DFT results

Compound	Case	Functional	Remark	Electronic reaction energy [eV]	Reaction free energy with each gas at 1 bar (200 °C) [eV]	Reaction free energy with each gas at 1 bar (300 °C) [eV]	Reaction free energy with each gas at 1 bar (400 °C) [eV]
reaction 5 Ta((CH3)3CN)(N(CH3)2)3(g) + 29/2 Si2Cl6(g) → Ta5Si3(s) + 5 CH3C(CH2)CH3(g) + 10 CH3NCH2(g) + 26 SiCl2(g) + 10 HCN(g) + 35 HCl(g)	-	optB88-vdW//rev-vdW-DF2	this method missed its lab check, putting depositions too far uphill	100.93	44.32	34.02	23.76
reaction NiCp2(g) + Si2H6(g) → NiSi2(s) + 2 CpH(g) + 2 H2(g)	-	RPBE//rev-vdW-DF2	this method missed its lab check, putting depositions too far uphill	-2.03	-3.00	-3.21	-3.42
reaction Ti(CH3CH(CH3)O)4(g) + 3/2 [Al(N(CH3)2)3]2(g) → Al3Ti(s) + 4 CH3C(CH3)O(g) + 9 CH3NCH2(g) + 13/2 H2(g)	-	rev-vdW-DF2	this method missed its lab check, putting depositions too far uphill	21.50	6.42	3.78	1.13
reaction 3 [AlH(CH3)2]2(g) + 1/2 [ScCl3]2(g) → Al3Sc(s) + 3 Al(CH3)2Cl(g) + 6 CH4(g)	-	optB88-vdW//rev-vdW-DF2	this method missed its lab check, putting depositions too far uphill	-1.56	-4.31	-4.93	-5.53
the reaction IrH(PF3)4(g) + 1/4 CH3CH2I(g) → Ir(s) + 4 PF3(g) + 1/2 CH4(g) + 1/4 HI(g)	-	rev-vdW-DF2	this method missed its lab check, putting depositions too far uphill	1.69	-1.17	-1.71	-2.24
reaction Co(EtCp)2(g) + 4 SiH3Cl(g) → CoSi2(s) + 2 cyclo[C(CHCH3)CHCHCHCH](g) + 2 SiCl2(g) + 7 H2(g)	-	r2SCAN+rVV10//rev-vdW-DF2	this method missed its lab check, putting depositions too far uphill	4.09	-0.10	-0.85	-1.61
MoSi₂(s) formation via MoBr₄(g) + 8 SiH₃Cl(g) → MoSi₂(s) + 2 SiBr₂(g) + 4 SiCl₂(g) + 12 H₂(g)	-	rev-vdW-DF2	this method missed its lab check, putting depositions too far uphill	3.82	-1.92	-2.98	-4.05
reaction Rh(acac)3(g) + Al(CH3)3(g) → RhAl(s) + 6 C2H4(g) + 6 CO(g) + 3 H2(g)	acac: acetylacetonate	RPBE//rev-vdW-DF2	this method missed its lab check, putting depositions too far uphill	6.98	-3.52	-5.42	-7.31
reaction Ru(MeCp)2(g) + 24 O3(g) → Ru(s) + 12 CO2(g) + 7 H2(g) + 24 O2(g)	-	RPBE//rev-vdW-DF2	this method missed its lab check, putting depositions too far uphill	-82.27	-94.76	-97.21	-99.62
reaction 10/3 RhAl(s) + [RhCl(CO)2]2(g) → 4/3 Al2O3(s) + 2/3 AlCl3(s) + 16/3 Rh(s) + 4 C(s)	-	rev-vdW-DF2	this method missed its lab check, putting depositions too far uphill	-11.28	-9.31	-8.92	-8.53
reaction 2 Rh(C2H4)2Cp(g) + 9 AlH3(N(CH3)3)(g) → Rh2Al9(s) + 2 CpH(g) + 9 N(CH3)3(g) + 4 C2H4(g) + 25/2 H2(g)	-	RPBE//rev-vdW-DF2	this method missed its lab check, putting depositions too far uphill	-7.26	-17.78	-19.84	-21.90
reaction MoHCp(CO)3(g) + 3/4 CH3OH(g) → Mo(s) + CpH(g) + 3/8 CH2CHCCH(g) + 3/2 CO2(g) + 3/4 HCHO(g)	-	optB88-vdW//rev-vdW-DF2	this method missed its lab check, putting depositions too far uphill	1.11	-0.12	-0.37	-0.61